Computed values

The (Cu_i + Zr_Hf) complex in monoclinic HfO2 (P21/c) (charge 0, spin 1/2, about C1 symmetry, nucleus: Hf with 7 O at 2.07 to 2.27 Å and 1 Cu at 2.72 Å, 3.39 Å from the atom with the most spin) was studied in HSE06 hybrid DFT (remark: hardly checked against measurements for such a metal; this charge is never the stable one; the isotropic part lacks core polarization), where its isotropic ¹⁷⁷Hf hyperfine coupling a equals -9.09 MHz and its axial ¹⁷⁷Hf hyperfine coupling b (A∥ = a + 2b) equals 2.64 MHz.